{"compound": "europium hexaboride (EuB6)", "space_group": "No. 221", "system": "(1 1 0)-oriented surface, 5.8 Å slab", "method": "DFT (PBEsol)", "surface energy [J/m²]": 3.1}